| crystal | symmetry | case | method | remark | result |
|---|---|---|---|---|---|
| Zn3Se2Te | I-4m2, tetragonal | (100)-oriented surface, slab thickness = 8.2 Å | MACE-MPA-0 (machine-learned potential) | - | surface formation energy 0.2 J m-2 |
| Ir4Rh5 | I4/mmm | - | r²SCAN | - | a-axis length 8.104 angstrom; lattice constant c 3.819 angstrom; D_calc 17.00 g/cm³; mean nearest-neighbor separation 2.679 angstrom; minimum interatomic distance 2.661 angstrom |
| CdNiF4 | - | (010) film, ~10 Å slab cut parallel to the {110} planes of the tetragonal parent structure | HSE06 | - | largest atomic spin magnetic moment 1.795 Bohr magnetons |
| TeAsI | P21/m, monoclinic | - | rMS-RPBEl | doubtful: it includes the strain energy of another functional's geometry | formation enthalpy -0.1 eV/atom |
| TlCl2Br | Cm | - | LDA | doubtful | orientationally averaged effective hole mass (harmonic average) 1.988 m_0 |
| rock salt cerium monoxide | - | (001)-oriented surface, slab thickness = 14.8 Å | MACE-MPA-0 (machine-learned potential) | - | surface formation energy 0.9 J m-2 |
| Ta2Ni3 | P4/nmm, tetragonal | (100)-oriented surface, slab thickness = 6.3 Å | PBEsol | - | density of states within about 0.2 eV of the Fermi energy 1.088 states/eV per atom |
| Hf2CuGe | P21/m | (001) surface, 14.0 Å film | r²SCAN | - | density of states within about 0.2 eV of the Fermi energy 0.725 states/eV per atom |
| BaIr4In6 | I-42m, tetragonal | (100)-oriented surface, slab thickness = 10.5 Å | HSE06 | doubtful: it includes the strain energy of another functional's geometry | surface formation energy 1.4 J m-2 |
| vanadium tetraphosphide | C2/m, monoclinic | (001)-oriented surface, slab thickness = 19.5 Å | r²SCAN+rVV10 | - | workfunction 5.4 eV |
| CsRbSb2S4 | C2, monoclinic | (100)-oriented surface, slab thickness = 7.9 Å | HSE06 | - | electron affinity (EA) 1.7 eV |
| Ti5Sb3 | I4/mcm, tetragonal | - | PBEsol | - | formation enthalpy -0.5 eV/atom |
| LuMoN3 | R3c, rhombohedral | - | LDA | doubtful: it includes the strain energy of another functional's geometry | formation enthalpy -1.2 eV/atom |
| Cs2AgF5 | P4/mmm | neutral F vacancy (5-fold site), 32-atom cell, from the pure elements | r²SCAN+D4 | - | defect formation energy 1.8 eV |
| CsMnCl3 | Pm-3m | neutral Cl-on-Mn antisite, 30-atom cell, from the pure elements | PBEsol | - | defect formation energy 2.7 eV |
| MnPd14Au | P4/mmm, tetragonal | neutral Au_Pd (site 3 of 5), cell size N_atoms = 32 | r²SCAN | - | average outward displacement of the defect's nearest neighbors 0.018 angstrom; maximum host-atom displacement Δr_max 0.021 angstrom |